crystal	space group	method	result
Tl2AgGaF6	No. 225	HSE06	computed minimum direct energy gap 4.57 eV; computed band gap with SOC 4.35 eV; computed spin-orbit-corrected direct band-gap energy 4.35 eV
Nb10C7	C2/m	r2SCAN	modulus of rigidity 137 GPa; Young's modulus 345 GPa; Poisson's coefficient ν 0.26; density 7.60 g/cm³; bulk modulus −V(∂P/∂V) 236 GPa; elastic anisotropy index Aᵁ 0.17